Computed values

Within DFT-PBE, intermetallic MnFeCoNi (Amm2) (lattice fixed to that of MnFeCoPd) is found to have a mean NN distance of 2.568 Å and an average Ni-site bond length (14 nearest neighbors) of 2.760 Å.

Within DFT-PBE, Ta3Al5 (Pmmm) (+2% biaxial strain in the (001) plane, other dimensions held) is found to have a mean NN distance of 2.807 Å, a minimum first-shell distance around Al of 2.772 Å and a maximum distance from Al to its first-shell neighbors of 3.035 Å.

Within DFT-r2SCAN, ScBa2NbO6 (scandium barium niobium oxide) (P4/mmm) ((001) plane strained biaxially by +1.6%, remaining dimensions unchanged) is found to have a mean NN distance of 2.193 Å, a minimum first-shell distance around Sc of 2.091 Å and a maximum distance from Sc to its first-shell neighbors of 2.217 Å.

A-type Pr2O3 (P-3m1) (+2% biaxial strain in the (10-10) plane, other dimensions held) was studied in DFT-PBE, where its mean NN distance equals 2.396 Å, its minimum first-shell distance around Pr equals 2.328 Å and its maximum distance from Pr to its first-shell neighbors equals 2.715 Å.

Within DFT-PBEsol, TiGeO4 (Cmmm) (on the lattice of SiGeO4) is found to have a mean NN distance of 1.825 Å and an average Ti-site bond length (6 nearest neighbors) of 1.866 Å.

InGa3P4 (indium gallium phosphide) (Amm2) (lattice fixed to that of InGa3As4) was studied in DFT-PBE, where its mean NN distance equals 2.506 Å and its average P-site bond length (4 nearest neighbors) equals 2.539 Å.

K4CuAlF8 (potassium copper aluminum fluoride) (C2/m) ((001) plane strained biaxially by -3%, remaining dimensions unchanged) was studied in DFT-PBEsol, where its mean NN distance equals 2.085 Å, its minimum first-shell distance around K equals 2.413 Å and its maximum distance from K to its first-shell neighbors equals 3.328 Å.

Ga2NP (P3m1) (lattice fixed to that of Ga2NAs) was studied in DFT-PBE, where its mean NN distance equals 2.135 Å and its average P-site bond length (4 nearest neighbors) equals 2.362 Å.

Within DFT-PBEsol, a sheet of ScBiSe2Te is found to have a mean NN distance of 2.815 Å, a thickness d from the bottommost to the topmost atom of 6.712 Å, a unit cell dimension a of 4.043 Å and an average Bi-site bond length (6 nearest neighbors) of 3.021 Å.

Within DFT-PBE, Sc3B5N8 (C2) (lattice fixed to that of Al3B5N8) is found to have a mean NN distance of 1.538 Å and an avg. 1NN shell distance (Sc site) of 2.048 Å.

Within DFT-PBEsol, Li2HCl (R-3m) (ε = +3% along [1-100], all other strain components zero) is found to have a mean NN distance of 2.296 Å, a minimum first-shell distance around H of 2.245 Å and a maximum distance from H to its first-shell neighbors of 2.326 Å.

beta-germanium nitride (P63/m) (ε = +2.4% along [0001], all other strain components zero) was studied in DFT-PBE, where its mean NN distance equals 1.862 Å, its minimum first-shell distance around Ge equals 1.857 Å and its maximum distance from Ge to its first-shell neighbors equals 1.878 Å.

Rb2PtC2 (rubidium platinum carbide) (P-3m1) (lattice fixed to that of Cs2PtC2) was studied in DFT-r2SCAN, where its mean NN distance equals 2.239 Å and its average Rb-site bond length (9 nearest neighbors) equals 3.562 Å.

Within DFT-PBEsol, AgAl4 (I4/mmm) (on the lattice of CuAl4) is found to have a mean NN distance of 2.733 Å and an average Ag-site bond length (12 nearest neighbors) of 2.759 Å.

Within DFT-PBEsol, TaNbO5 (tantalum niobium oxide) (Pmn21) ((010) plane strained biaxially by +1.5%, remaining dimensions unchanged) is found to have a mean NN distance of 1.902 Å, a minimum first-shell distance around Nb of 1.810 Å and a maximum distance from Nb to its first-shell neighbors of 2.262 Å.

ScGaN2 (scandium gallium nitride) (P4/mmm) (lattice fixed to that of ScInN2) was studied in DFT-PBEsol, where its mean NN distance equals 2.272 Å and its average Ga-site bond length (6 nearest neighbors) equals 2.282 Å.

Sc3Ga2N5 (scandium gallium nitride) (I4/mmm) (lattice fixed to that of Sc3In2N5) was studied in DFT-PBEsol, where its mean NN distance equals 2.241 Å and its average Ga-site bond length (6 nearest neighbors) equals 2.267 Å.

Pb2Sn4S3Se3 (Pm) (ε = -1.5% along [001], all other strain components zero) was studied in DFT-PBE, where its mean NN distance equals 2.904 Å, its minimum first-shell distance around S equals 2.842 Å and its maximum distance from S to its first-shell neighbors equals 3.129 Å.

SnSiC2 (P-6m2) (on the lattice of GeSiC2) was studied in r²SCAN+rVV10, where its mean NN distance equals 1.819 Å and its average Sn-site bond length (3 nearest neighbors) equals 1.819 Å.

InGaAl2N4 (indium gallium aluminum nitride) (Pm) ((010) plane strained biaxially by +2.4%, remaining dimensions unchanged) was studied in DFT-PBEsol, where its mean NN distance equals 1.957 Å, its minimum first-shell distance around N equals 1.895 Å and its maximum distance from N to its first-shell neighbors equals 2.194 Å.

A sheet of BiSb3S6 (+2% uniaxial strain in its plane, at right angles to a shortest lattice vector, other dimensions held) was studied in DFT-PBE, where its mean NN distance equals 2.515 Å, its thickness d from the bottommost to the topmost atom equals 6.037 Å, its minimum first-shell distance around Sb equals 2.438 Å and its maximum distance from Sb to its first-shell neighbors equals 2.890 Å.

Within DFT-PBEsol, a freestanding sheet of vanadium ditelluride (isotropic in-plane strain of +2%) is found to have a mean NN distance of 2.680 Å, a thickness d from the bottommost to the topmost atom of 3.422 Å, a minimum first-shell distance around Te of 2.680 Å and a maximum distance from Te to its first-shell neighbors of 2.680 Å.

AlGaMgO4 (R3m) (+2.4% biaxial strain in the (11-20) plane, other dimensions held) was studied in DFT-PBEsol, where its mean NN distance equals 1.956 Å, its minimum first-shell distance around O equals 1.838 Å and its maximum distance from O to its first-shell neighbors equals 2.116 Å.

A freestanding sheet of Al2InGaTeSe3 (isotropic in-plane strain of +2%) was studied in DFT (LDA), where its mean NN distance equals 2.487 Å, its thickness d from the bottommost to the topmost atom equals 5.036 Å, its minimum first-shell distance around Ga equals 2.489 Å and its maximum distance from Ga to its first-shell neighbors equals 2.653 Å.